Simulation summary

We ran r2SCAN on ordered PtGe₀.₅Si₀.₅ (space group Pmma) and found that its density of states within about 0.4 eV of the Fermi level is 0.169 states/eV per atom.

We ran r2SCAN on NbMoCN(11-20) surface (space group P3m1) (8.8 Å film) and found that its density of states within about 0.2 eV of the Fermi level is 0.366 states/eV per atom.